Calculated properties

- a regular Si-O bond near the interface of nitrided SiO2 on 4H-SiC(11-20), 0.7 Å into the amorphous SiO2 from interface 1, total charge 0, reaction: Si-O + H2 → Si-H + H-O: HISS + transition-state theory with a kT/h prefactor (remark: one path at one site in one model; not checked against measurements) log10 of the zero-point-corrected forward rate per second (at 125 °C) -20.6, log10 of the zero-point-corrected forward rate per second (at 400 °C) -6.7, log10 of the zero-point-corrected reverse rate per second (at 125 °C) 5.5, log10 of the zero-point-corrected reverse rate per second (at 400 °C) 8.7